ThBi (Imma)
functional: HSE06
density of states within about 0.4 eV of the Fermi level: 0.802 states/eV per atom

VTi2Si3C6 (P3m1), at 2 GPa
functional: rSCAN
density of states within about 0.4 eV of the Fermi level: 0.276 states/eV per atom

InAl5N5Sb (P3m1)
functional: rev-vdW-DF2
density of states within about 0.4 eV of the Fermi level: 0.096 states/eV per atom

NbNi3 (R-3m)
functional: r2SCAN
density of states within about 0.4 eV of the Fermi level: 0.769 states/eV per atom
energy relative to the I4/mmm structure: 37.16 meV/atom

Ba3Sr3Pb2SbGe3 (C2), -2% biaxial strain in the (010) plane
functional: WC
density of states within about 0.4 eV of the Fermi level: 0.504 states/eV per atom

NiPd (Pmma), under 9 GPa
functional: r2SCAN
density of states within about 0.4 eV of the Fermi level: 1.023 states/eV per atom
spin polarisation near the Fermi level: -74.60 %
largest spin moment on one atom: 0.985 μB

Ta3V7FeAl (P3m1)
functional: HSE06
density of states within about 0.4 eV of the Fermi level: 0.716 states/eV per atom

CrPt3 (I4/mmm), magnetic moments reversed on every other (110) plane
functional: PBEsol
density of states within about 0.4 eV of the Fermi level: 1.142 states/eV per atom
largest spin moment on one atom: 2.573 μB
energy relative to the ferromagnetic start: 14.80 meV per Cr atom
experiment: CrPt3 (Pm-3m): ordered moment = 2.22 μB (for Cr, 300 K, ordered alloy)

Ti3TaCo4Ge4 (Pmm2)
functional: LDA
density of states within about 0.4 eV of the Fermi level: 0.927 states/eV per atom

GeSi3C3Sn (P3m1)
functional: rMS-RPBEl
density of states within about 0.4 eV of the Fermi level: 0.127 states/eV per atom

Ca2In (Pnma), +2% isotropic strain within the (001) plane
functional: optB86b-vdW
density of states within about 0.4 eV of the Fermi level: 0.839 states/eV per atom

ScIn2Te4 (Imma)
functional: SOGGA
density of states within about 0.4 eV of the Fermi level: 0.409 states/eV per atom

GaAl5N5Sb (P3m1), (0001) plane strained biaxially by +2.25%, remaining dimensions unchanged
functional: r2SCAN+rVV10
density of states within about 0.4 eV of the Fermi level: 0.094 states/eV per atom
mean in-plane stress, positive in tension: 8.006 GPa

Ti3IrCo2 (P-3m1), under uniaxial strain of +3% in the [1-100] direction, other dimensions fixed
functional: PBEsol
density of states within about 0.4 eV of the Fermi level: 1.006 states/eV per atom
spin polarisation near the Fermi level: 11.62 %
largest spin moment on one atom: 1.194 μB
energy relative to the unstrained cell: 9.763 meV/atom
uniaxial stress, positive in tension: 8.193 GPa

K2OsRuF12 (C2)
functional: PBEsol
remark: doubtful: a missing or small moment may come from starting with too little spin, or none
density of states within about 0.4 eV of the Fermi level: 1.048 states/eV per atom

Ru3Ir2PdNi6 (Pmm2), on the lattice of Fe3Ir2PdNi6
functional: PBEsol
density of states within about 0.4 eV of the Fermi level: 1.473 states/eV per atom

InGa2Te4 (Pm)
functional: rev-vdW-DF2
density of states within about 0.4 eV of the Fermi level: 0.220 states/eV per atom

Nb4O5 (P42/nmc), -1.2% isotropic strain within the (100) plane
functional: PBEsol
density of states within about 0.4 eV of the Fermi level: 0.291 states/eV per atom
energy relative to the unstrained cell: 4.589 meV/atom
mean in-plane stress, positive in tension: -5.156 GPa

Pt9AuSn2 (P4/mmm), +3% biaxial strain in the (001) plane, other dimensions held
functional: HSE06
density of states within about 0.4 eV of the Fermi level: 0.666 states/eV per atom
energy relative to the unstrained cell: 38.61 meV/atom
mean in-plane stress, positive in tension: 11.75 GPa

Ta3ReS6Se2 (Imm2)
functional: mTASK
density of states within about 0.4 eV of the Fermi level: 0.308 states/eV per atom

ordered NiAl0.5In0.5 (Pmma), +3.6% shear deformation between [010] and [100]
functional: BEEF-vdW
density of states within about 0.4 eV of the Fermi level: 0.472 states/eV per atom

TaNb2MoC4 (P1), atomic ordering with Cm symmetry
functional: HSE06
remark: doubtful: the cells may differ in a second way, such as a distortion that only some of them made, so their differences needn't come from the stated change
density of states within about 0.4 eV of the Fermi level: 0.223 states/eV per atom

Ni3AuIn5Sn3 (Cm)
functional: HSE03
density of states within about 0.4 eV of the Fermi level: 0.315 states/eV per atom

Ta2NbMo3 (I4/mmm), I4/mmm configuration, 67% heteroatomic pairs
functional: r2SCAN
density of states within about 0.4 eV of the Fermi level: 0.744 states/eV per atom
energy relative to the P4/mmm order: 0.603 meV/atom